DFT results

| Compound | Case | Method | Remark | Internuclear distance of the silicon-hydrogen bond [Å] | d_Si-Si [Å] | Bond length between surface Si and adsorbate Ga [Å] |
|---|---|---|---|---|---|---|
| H-covered Si(100)-p(2×1) with all dimers doubly occupied (one H per dimer Si) | surface Si atom (bonded to H and 2 Si, and to Ga of the adsorbate; 0.2 Å above the adsorbate-free surface's top heavy atom) beside reacted GaMe3 (split into C2H6Ga (on Si) and CH3 (on Si)), at a coverage of 0.85/nm² | r²SCAN+rVV10 | other products may be lower | 1.51 | 2.36 | 2.41 |